formula	space group	system	functional	remark	result
baddeleyite-type hafnium oxide	-	carbon at an interstitial site, M_tot = 0 μ_B at q = +4, M_tot = 1 μ_B at q = +3, metastable state at q = +4	HISS	one charge is never the lowest (negative U)	ΔQ (+4/+3) 3.17 amu^½ Å; largest atomic displacement between the +4 and +3 charge states 0.39 Å
β-Si3N4	P63/m	Pb on Si's site, net spin 0 μB at charge 0 and 1 μB at charge -1	HSE06	one charge is never the lowest (negative U)	ΔQ (0/-1) 1.74 amu^½ Å; largest atomic displacement between the 0 and -1 charge states 0.18 Å
4H-SiC	P63mc	interstitial H, net spin 0 μB at charge +1 and 1 μB at charge 0	HISS	one charge is never the lowest (negative U)	ΔQ (+1/0) 1.68 amu^½ Å; largest atomic displacement between the +1 and 0 charge states 1.18 Å
quartz (silica)	No. 154	platinum at an interstitial site, M_tot = 1 μ_B at q = -1, M_tot = 0 μ_B at q = -2, metastable state at q = -1	HISS	one charge is never the lowest (negative U)	ΔQ (-1/-2) 5.17 amu^½ Å; largest atomic displacement between the -1 and -2 charge states 0.44 Å